First-principles data

lead zirconium ruthenium oxide (Pb2ZrRuO6) in P4/mmm, #123 / DFT-PBEsol / atomic volume 13.2 Å³ per atom
V3ReS4Se4 in P-6m2, #187 / DFT (LDA) / magnetic moment per atom 0.13 Bohr magnetons per atom
barium strontium tin oxide (Ba2SrSn3O9) in P4/mmm, #123 / SevenNet-0 (machine-learned potential) / E_form -2.22 eV per atom
InAl2P2As in Imm2, #44 / DFT-PBE (remark: doubtful) / hole conductivity effective mass (directional harmonic mean) 0.541 m_0
BiNiO3 in R3c / PET-OMAD-S (machine-learned potential) / atomic volume 11.1 Å³ per atom
tetragonal zirconium oxide / RPBE / lowest optical phonon frequency at Γ (imaginary shown as negative) 45.31 1/cm
Pt4GeV in P-6m2, #187, under biaxial strain of +1.2% in the (0001) plane / DFT-PBEsol / atomic volume 15.0 Å³ per atom
ZrMoN2 in P4/mmm / DFT-PBEsol / atomic volume 10.8 Å³ per atom